Computed values

r2SCAN+rVV10 predicts that the reaction Si-N + HBr → Si-Br + H-N of one molecule with one Si-N bond in amorphous SiOCN network in which 11% of the atoms are hydrogen (simulation cell Si40O40N18C10H14) (FS, typical bond of 1.73 Å, Si bonded to 3 O and 1 N, leaving N to 3 Si at 115° and 122° to it) (remark: the glass is a bond-switching model) has an interatomic distance from the attacked Si center to the leaving-group N of 3.26 Å, a distance of the molecule's bromine atom from the attacked silicon atom of 2.25 Å, a distance of the transferred hydrogen atom from the molecule's bromine atom of 4.36 Å and a N(leaving)–H(transferred) distance of 1.02 Å.
r2SCAN+rVV10 gives the reaction Si-N + HCl → Si-Cl + H-N of one molecule with one Si-N bond in hydrogenated amorphous silicon carbonitride (SiCN:H) with 21% H (modelled as Si46N32C26H28) (at one 1.73 Å bond picked as typical, with the attacked Si bonded to 1 H, 2 N and 1 C, and the leaving N to 3 Si at angles of 123° and 126° to the bond, in the product) (remark: the glass is a bond-switching model; other bonds change too; the molecule splits at another bond first; the attacked bond doesn't fully break) an interatomic distance from the attacked Si center to the leaving-group N of 1.92 Å, a distance of the molecule's chlorine atom from the attacked silicon atom of 2.37 Å, a distance of the transferred hydrogen atom from the molecule's chlorine atom of 1.94 Å and a N(leaving)–H(transferred) distance of 1.03 Å.